Within r2SCAN+rVV10, the band of the umbrella of CH3 bonded to Si (2 modes per cell) at the reacting site after the step O-H* + SiMe3(NEt2) → O-SiMe2(NEt2)* + CH4 on amorphous SiO₂ surface with 4.1 OH groups per nm² (1.5 nm² cell) (remark: not checked against measurements; one small patch, and a learned potential made the glass; the product may have lower forms) is found to have an infrared intensity (per cell, field normal to the surface) of 24 km/mol.